Computed values

Q: What does r2SCAN+rVV10 give for one He atom in non-crystalline CaMgSi2O6 (min.-energy site, 1 cell, d(center–nearest atom) = 2.6 Å in pristine glass, min. contact d(He···O) = 2.63 Å) (remark: not checked against measurements; a learned potential made the glass)?
A: The solution energy E_sol (gas-phase reference, negative = bound) is 0.10 eV and the solution-energy zero-point correction ΔE_ZPE is 0.05 eV.

Q: What does RPBE on r2SCAN geometries give for interstitial Fe (Fe_{i}) in NiSi2 (space group Fm-3m, No. 225) (remark: not checked against measurements; it pushes an atom of Ni off its site)?
A: The solution energy of Fe relative to bulk Fe is 0.23 eV.

Q: What does DFT (r2SCAN) give for an extra Rh atom in amorphous La2Si2O7 (charge -1, Fermi level at mid-gap, mean over cells' lowest sites) (remark: not checked against measurements; a learned potential made the glass)?
A: The solution energy referenced to bulk Rh is 3.09 eV and the solution energy referenced to the isolated Rh atom is -2.31 eV.

Q: What does DD-PBE0 on r2SCAN geometries give for Ir_i in amorphous Sc2O3 (q = 0, average of the lowest-energy sites of the cells) (remark: not checked against measurements; a learned potential made the glass)?
A: The solution energy referenced to the isolated Ir atom is -2.93 eV.